Simulation summary

Formula & Symmetry & Method & Computed least direct gap [eV] & Computed band gap with spin-orbit coupling [eV] & Computed least direct gap with spin-orbit coupling [eV] \\
\hline
Mg₆HfS₈ & Fm3̄m, #225 & HSE06 & 3.40 & 3.30 & 3.30 \\